First-principles data

According to HSE06 hybrid DFT, tetragonal Cu1 Ir1 Ni1 (I4mm) (at a pressure of 7.5 GPa) has a lowest zone-centre optic mode frequency (negative when imaginary) of 141.9 cm⁻¹.
According to HSE06 hybrid DFT, CdAlSiN3 (P21) has a lowest zone-centre optic mode frequency (negative when imaginary) of 115.4 cm⁻¹.
According to MACE-MPA-0 (machine-learned potential), trigonal Ag2 Cu3 Pt1 (P3̄m1) (constrained to the NiCu₃Ag₂ lattice) has a lowest zone-centre optic mode frequency (negative when imaginary) of 45.20 cm⁻¹.
At the r2SCAN meta-GGA level, orthorhombic As2 Ga2 In1 N1 (Imm2) shows a lowest zone-centre optic mode frequency (negative when imaginary) of 62.84 cm⁻¹.